Calculated properties

At the DFT-LDA level, InGaSTe (#31) (remark: doubtful: the k-points may have missed a band edge, or a crossing of bands) shows a calculated band gap of 0.57 eV.

According to PBE+D3(BJ), Ga2AlSbAs2 (#44) has a calculated band gap of 0.44 eV.

At the PBE+D3 level, ordered Mg0.5Cd0.5Se (#122) shows a calculated band gap of 1.62 eV.

According to HSE06@PBE, a (010) slab of ordered AlAs0.75Sb0.25 (#8) (d_slab = 6.2 Å) (remark: doubtful: the step to a band edge, which was taken from another method's bands, may not hold here) has a calculated band gap of 0.80 eV.

At the DFT (PBEsol) level, a (010) slab of NiCu5 (#12) (d_slab = 11.3 Å) shows a calculated band gap of 0.00 eV.

At the DFT (PBEsol) level, the (11-20) surface of Co2PBr (P-6m2) (9.6 Å film) shows a calculated band gap of 0.00 eV.

At the DFT (PBE) level, wurtzite CdS shows a calculated band gap of 1.11 eV. Measurements on it find a band gap of 2.42 eV (wurtzite, at Γ).

According to HSE06@PBE, the (001) surface of MgC2 (I4/mmm) (8.4 Å film) has a calculated band gap of 3.98 eV.